DFT results

r²SCAN ΔSCF on r²SCAN+rVV10 geometries gives a surface Ti atom (bonded to 3 N, and to O of the adsorbate; 0.7 Å above the adsorbate-free surface's top heavy atom) beside intact adsorbed OH on NH-terminated TiN(111) (1 ML of NH on the sites of the next N layer) (coverage 1.08 × 10¹⁴ cm⁻²) (remark: its lab check passed, but had no case like this; an idealized termination; its calibration, in a metal, may not carry over; a bond of the surface opens) an EB(Ti 2p3/2) (EF = 0, calibrated to one experimental line) of 455.80 eV.

r²SCAN ΔSCF on r²SCAN+rVV10 geometries gives a surface Ti atom (bonded to H and 8 Si, and to Si of the adsorbate; level with the adsorbate-free surface's top heavy atom; one of 2 alike) beside intact adsorbed SiH3 on pristine C54 TiSi2(001) (coverage 0.64 × 10¹⁴ cm⁻²) (remark: its lab check passed, but had no case like this; the thin slab distorts; the surface is metastable, as it has a lower form; its calibration, in a metal, may not carry over) an EB(Ti 2p3/2) (EF = 0, calibrated to one experimental line) of 453.91 eV.

r²SCAN ΔSCF on r²SCAN+rVV10 geometries gives a surface Ti atom (bonded to 5 O, and to N of the adsorbate; 0.8 Å below the adsorbate-free surface's top heavy atom) beside intact adsorbed NF3 on pristine (101) facet of anatase TiO2 (coverage 0.86 × 10¹⁴ cm⁻²) (remark: its lab check passed, but had no case like this; its calibration, in a metal, may not carry over; at best metastable, as a reacted form is lower; less sure for a transition metal in a compound) a Ti 2p3/2 binding energy (referenced to the vacuum level of the adsorbate-free surface, calibrated to one measured line) of 463.32 eV.

HSE06 ΔSCF on r²SCAN+rVV10 geometries predicts that a Ti atom (bonded to 4 I, and to O of the surface) of intact adsorbed TiI4 on hydroxylated monoclinic HfO2(-111) surface (2.3 terminal OH/nm², 2.3 bridging OH/nm²) (coverage 0.76 × 10¹⁴ cm⁻²) (remark: its lab check passed, but had no case like this; its calibration, in a metal, may not carry over; a bond of the surface opens; less sure, as electrons probably drifted into a level that the hole pulls down; less sure for a transition metal in a compound) has a Ti 2p3/2 binding energy (referenced to the vacuum level of the adsorbate-free surface, calibrated to one measured line) of 462.25 eV.